{"compound": "La2AgAuSi2", "space_group": "C2/m, #12", "method": "HISS", "remark": "doubtful: the cell and its end members may not have kept one structure", "mixing enthalpy with respect to P63/mmc LaAuSi and P63/mmc LaAgSi [meV/atom]": 3.614}